compound & space group & case & theory & remark & result \\
\hline
gaseous InMe3(py)⁺ & - & doublet, cation of: trimethyl(pyridine)indium & ωB97X-D3(BJ) & - & charge on the In atom from Hirshfeld population analysis (HPA) 0.63 e; min. Hirshfeld charge per Me ligand -0.09 e; Hirshfeld charge per methyl ligand (most positive value) 0.18 e; Hirshfeld charge on the pyridine ligand 0.37 e; Hirshfeld spin population on the In atom 0.12; lowest integrated Hirshfeld spin density on a single CH3 ligand 0.04 \\
α-cristobalite SiO2(101) with 4.9 single silanols per nm² & - & N atom (in C6H17N3Sn; bonded to 2 C and Sn; accepting an H bond from O; one of 3 alike) of the adsorbed product of the step O-Sn(NMe2)3* + H → O-Sn(NMe2)2(NMeCH2)* + H2 (earlier: Sn(NMe2)4 binds at O-H and loses NMe2 as HNMe2), coverage 0.61 per nm² & r2SCAN on r2SCAN+rVV10 geometries & the product may have lower forms; less sure, as electrons probably drifted into a level that the hole pulls down & Bader charge on N in the core-hole state, including the charge of the hole -1.17 e; core-hole-induced increase in the adsorbate's Bader electron count (overestimates CT) 0.13 \\
amorphous In-Ga-O with In:Ga = 2:1 & - & In atom (bonded to 5 O; 3.37 Å from the defect) at interstitial H (charge -1; as H on metal; nearest metals Ga at 1.5 Å, Ga at 2.6 Å, Ga at 2.9 Å, In at 2.9 Å and In at 3.3 Å) & LAK on r2SCAN geometries & such values missed their lab check, which had only other elements; a learned potential made the glass; usually not the lowest form at this charge; includes a lasting rearrangement of the glass; the sign means little, as η is near 1 & indium-115 quadrupolar coupling C_Q -138 MHz \\
InGaZnO4 & P2/m & Ag on Ga's site, Ga and Zn ordered in rows, charge -1, spin 1/2, about Cs symmetry, nucleus: O with 1 Ga at 1.90 Å, 2 Zn at 2.02 Å and 1 Ag at 2.15 Å, 2.15 Å from the atom with the most spin & r2SCAN on HSE06 geometries & the sign means little, as η is near 1 & ¹⁷O quadrupolar coupling constant C_Q 1.42 MHz \\
cleavage of the CoCl–Cl bond in gas-phase CoCl2 & - & - & ωB97M-V//ωB97X-D3(BJ) & not checked against measurements & energy required to break the bond at T = 0 K 4.16 eV \\
N2H4 on the (10-11) surface of ruthenium & - & - & RPBE//rev-vdW-DF2 & the same calculation in rev-vdW-DF2 missed its lab check on binding energies & Gibbs free energy change on adsorption (harmonic) at 200 °C and 10 Pa 0.33 eV; Gibbs free energy change on adsorption (harmonic) at 300 °C and 10 Pa 0.59 eV; Gibbs free energy change on adsorption (harmonic) at 400 °C and 10 Pa 0.85 eV \\
ZrO2:(Al,Ta) in the polar Pca2₁ phase, on 6.25% and 6.25% of cation sites respectively & - & ε_biax = -2%, (001) film, one Zr28Al2Ta2O64 SQS, monodomain, axes: 1 long, 3 along P (P = 0 in fluorite) & r2SCAN+rVV10 & - & elastic constant C33 without internal-strain relaxation 444 GPa \\
freestanding (112)-oriented tetragonal HfO2 (P42/nmc) thin film with a thickness of 8 cation layers & - & each surface loses 2 O per 36 Å² cell and gains 2 F per O lost, hkl referred to a 3.6 × 3.6 × 5.2 Å cell & one-shot HSE06 on r2SCAN+rVV10 orbitals and geometries & this method missed its lab check; it may have no barrier to the lower form; only metastable; the k-mesh can miss a band edge & depth of the bulk valence band maximum below the higher of the two surface vacuum levels 10.27 eV; bulk-based ionization potential (IP) of the surface with lower E_vac 10.24 eV \\